Ba2 F12 V3 (P-1) | r²SCAN+U | mean electron mass 34.00 electron masses
C2H20CdN6O12S2 (P-1) | r²SCAN+rVV10 | mean electron mass 0.74 electron masses
At2 Ba7 H12 (P-6) | r2SCAN meta-GGA | mean electron mass 1.60 electron masses
KOCN (potassium isocyanate) (R3m) | r2SCAN meta-GGA | mean electron mass 0.67 electron masses
C4 F6 O4 Ru1 (P-1) | r²SCAN+rVV10 | mean electron mass 11.00 electron masses
C2 N4 Sr1 Zn1 (Cmcm) | r2SCAN meta-GGA | mean electron mass 1.00 electron masses
Bi1 Na2 Nd1 Te4 (P2/m) | r²SCAN+rVV10 | mean electron mass 0.26 electron masses
Br1 Cl1 Ga1 (C2/m) | r²SCAN+rVV10 | mean electron mass 0.47 electron masses